Calculated properties

crystal	space group	case	method	remark	result	expt.
cubic KTlLiRhF₆	F4̄3m	-	PBEsol	-	formation energy -2.18 eV per atom	-
tetragonal La₄SnSb₂	I4̄2d	gallium-for-tin substitution, 1 in 4	LDA	-	density of states within about 0.4 eV of the Fermi level 0.837 states/eV per atom	-
monoclinic K₂NaInAs₂	C2/c	germanium-for-arsenic substitution, 1 in 8	LDA	-	net spin moment of the cell 0.998 μB; largest spin moment on one atom 0.488 μB	-
orthorhombic Sr₅CaZn₆	Cmmm	-	r²SCAN	-	density of states within about 0.4 eV of the Fermi level 0.696 states/eV per atom	-
tetragonal Sr₂MgGa₃Sn₄	P4̄m2	neutral strontium antisite on the tin site (site 2 of 3), 30-atom cell, from the pure elements	r2SCAN+SOC	doubtful: it includes the strain energy of another functional's geometry	formation energy -0.03 eV	-
YPt3Ni2	P6/mmm	neutral Ni vacancy, 36-atom cell, from the pure elements	PBEsol	-	formation energy 0.98 eV	-
Ta2Co3Sn	P63/mmc	-	PET-OMat-S (machine-learned potential)	-	volume 14.4 Å³ per atom	-
tetragonal Ca₂HfPt₄Ga₃	P4̄m2	neutral hafnium antisite on the platinum site (site 1 of 3), 30-atom cell, from the pure elements	PET-OMat-S (machine-learned potential)	-	formation energy 1.44 eV	-
orthorhombic CoPt₃Ni₂	Cmmm	-	PBEsol+SOC	-	magnetic moment 0.66 μB per atom	-
monoclinic V₅S₈	C2/m	zirconium-for-vanadium substitution (site 1 of 3), 1 in 10	PBEsol	doubtful: the moment doesn't fit the electron count, so bands are partly filled on this k-mesh	density of states within about 0.4 eV of the Fermi level 0.621 states/eV per atom; spin polarisation near the Fermi level 11.70 %; net spin moment of the cell 1.762 μB; largest spin moment on one atom 1.525 μB	-
monoclinic GeSi₂	Pm	neutral vacant silicon site (site 1 of 8), 24-atom cell, Si-rich	r²SCAN	doubtful	formation energy 3.45 eV	-
orthorhombic InGa₂N₃	Pmn2₁	-	HSE06	-	calculated widest gap near the Fermi level 1.677 eV; calculated gap between filled and empty levels 1.677 eV	-
rhombohedral Mo₃N₂	R3̄c	-	PET-OMAD-S (machine-learned potential)	-	formation energy -0.48 eV per atom	-
Ba2ZnBi2	Cmc21	Te substituting for Bi (8-fold site), 1 in 12	r2SCAN+D3(BJ)	doubtful	substitution energy -1.26 eV	-
monoclinic Cr₃MnO₈	Cm	-	r²SCAN	-	formation energy -2.02 eV per atom	-
cubic Nb₃Al₂C	P4₁32	manganese-for-niobium substitution, 1 in 12	r²SCAN	doubtful: the moment doesn't fit the electron count, so bands are partly filled on this k-mesh	net spin moment of the cell 2.47 μB; largest spin moment on one atom 3.161 μB	-
tetragonal HgZnTe₂	I4̄2d	-	SCAN+rVV10	-	calculated band gap 0.31 eV	-
ZrTi5C6	P4/mmm	B substituting for C (site 3 of 4), 1 in 24	PBEsol	-	density of states within about 0.4 eV of the Fermi level 0.171 states/eV per atom	-
orthorhombic Pd₃Se₂	Cmcm	(100) surface plane, 3.6 Å film	PBEsol	-	work function 4.84 eV	-
tetragonal MgZr₂Ir₃	P4/mmm	-	TM	-	density of states within about 0.4 eV of the Fermi level 0.522 states/eV per atom	-
rhombohedral La₈GeSe₄S₃	R3̄m	neutral vacant lanthanum site (next to 3 S and 3 Se), 32-atom cell, from the pure elements	PBEsol	-	formation energy 2.74 eV	-
rhombohedral Ta₂BSe₂	R3̄m	ultrathin sheet, 1 layer	rev-vdW-DF2	-	work function 5.30 eV	-
ferroelectric LiTaO₃	-	tellurium-for-tantalum substitution, 25% Te	r²SCAN	-	net spin moment of the cell 1 μB; largest spin moment on one atom 0.165 μB	-
trigonal Ba₂PdSn₆	P3̄m1	-	PBEsol	-	formation energy -0.61 eV per atom	-
V₂Fe₃Al	-	(101)-oriented film, about 11 Å thick ({310} on the underlying cubic axes), with Cu for the outermost Fe	PBEsol	-	magnetic moment 0.09 μB per atom	-
tetragonal MgCuZn₂Se₄	I4̄2m	(100) surface plane, 11.2 Å film	r²SCAN	-	calculated band gap 1.43 eV	-
orthorhombic SiO₂	P2₁2₁2₁	-	r2SCAN-L	-	calculated widest gap near the Fermi level 5.937 eV; calculated gap between filled and empty levels 5.937 eV	SiO2 (amorphous, fused silica): band gap 8.9 eV
hexagonal Zr₃Rh₂PdAl₃	P6̄2m	(101̄0) surface plane, 6.2 Å film	r²SCAN	-	work function 3.70 eV	-
Sc2GaAl5N8	Cm	neutral Al vacancy (site 4 of 4), 64-atom cell	DD-r2SCANH	doubtful	calculated widest gap near the Fermi level 2.259 eV	-
orthorhombic GaSI	Pmn2₁	neutral vacant sulfur site, 36-atom cell, from the pure elements	r2SCAN+D3(BJ)	-	formation energy 3.22 eV	-
orthorhombic ZrMnGe	Pnma	(010) surface plane, 5.6 Å film	PBEsol	-	work function 4.09 eV	-
tetragonal WRh₃Al₂	P4/mmm	(101) surface plane, 11.0 Å film	HSEsol	-	density of states within about 0.2 eV of the Fermi level 0.264 states/eV per atom	-